First-principles data

At the HSE06 level, Ga substituting for Si at the TiSi(111)/Si(001) interface (1.12×10¹⁴/cm²) (remark: an idealized interface; the same calculation in r2SCAN failed its lab check) shows a change in the conduction-band Schottky barrier with dopant segregation (doped − undoped) of 0.03 eV. According to r2SCAN+rVV10, Si$_3$N$_4$ (0001) (α-silicon nitride type) covered by Ir (111) (remark: this method failed its lab check) has a W$_{sep}$ of 1.81 J/m2, a W$_{ad}$ (capped at 2γ_metal) of 1.81 J/m2 and an equilibrium contact angle of 112 °. At the HSE06 + spin-orbit coupling level, the interface of GaAs$_{0.5625}$P$_{0.4375}$ with In$_{0.25}$Ga$_{0.75}$P grown on GaAs(001) shows a CBM of In$_{0.25}$Ga$_{0.75}$P relative to GaAs$_{0.5625}$P$_{0.4375}$ of 0.002 eV, a VBM of GaAs$_{0.5625}$P$_{0.4375}$ relative to In$_{0.25}$Ga$_{0.75}$P of 0.245 eV, a theoretical band gap E$_g$ of GaAs$_{0.5625}$P$_{0.4375}$ of 1.672 eV and a theoretical band gap E$_g$ of In$_{0.25}$Ga$_{0.75}$P of 1.919 eV. At the r2SCAN+rVV10 level, ML PdSe$_2$ contacted by Ru (10-11) (remark: the sheet didn't stay whole) shows an unrelaxed work of separation W$_{sep}$ of 4.298 J/m2, a height of the monolayer above the substrate surface of 1.744 Å, a work function Φ of the contact of 5.092 eV and a shift of the vacuum level caused by the 2D overlayer of 0.174 eV. According to HSE06 with r2SCAN's spin-orbit shift, Mo$_{0.25}$W$_{0.75}$Te$_2$/MoSeS bilayer has a theoretical band gap E$_g$ of MoSeS of 1.938 eV and a theoretical band gap E$_g$ of Mo$_{0.25}$W$_{0.75}$Te$_2$ of 1.223 eV. At the r2SCAN+rVV10 level, cubic PbTiO$_3$ (110) grown on monoclinic ScAl$_3$N$_4$ (010) [wurtzite (11-20)] shows a W$_{sep}$ of 2.11 J/m2, a shortest interatomic distance across the interface of 1.75 Å and an interfacial dipole of 0.17 eV. According to r2SCAN+rVV10 with HSE06 band edges, Sb(0001) on BiOCl(001) (matlockite structure) has an n-type SBH of 0.16 eV. At the r2SCAN+rVV10 with HSE06 band edges level, cubic BAs (111)B/hexagonal ScAl$_3$C$_3$ (0001) shows a VBM of BAs relative to ScAl$_3$C$_3$ of 0.70 eV and a CBM of BAs relative to ScAl$_3$C$_3$ of 1.73 eV. At the r2SCAN with HSE06 band edges level, the Zr$_3$Si$_2$/Si (001) interface, with As segregation (remark: this method failed its lab check) shows an n-type SBH of 0.21 eV and a p-type SBH of 0.91 eV. At the HSE06 level, NiSi$_2$(111) contact to Si(111) in the type-B epitaxial orientation, with sulfur substituted for silicon at the interface (1.95×10¹⁴/cm²) (remark: a lone dopant may differ; an idealized interface; the same calculation in r2SCAN failed its lab check) shows an n-type Schottky barrier Φ$_{Bn}$ of 0.42 eV and a p-type Schottky barrier height of 0.73 eV. At the r2SCAN+rVV10 level, orthorhombic YGe (010) grown on orthorhombic AgCu$_2$PS$_4$ (010) (remark: this method failed a lab check: work of separation) shows a W$_{sep}$ of 1.90 J/m2. According to r2SCAN+rVV10, cubic SrTiO$_3$ (110) grown on tetragonal Bi$_2$O$_2$Se (103) has a W$_{sep}$ of 1.18 J/m2, a shortest interatomic distance across the interface of 1.87 Å and an interfacial dipole of -0.05 eV.